PBE+D3(BJ) predicts that a 2D slab of Mg2CaCl6 (C2/m) (1 layer) has a formation enthalpy of -2.13 eV atom⁻¹.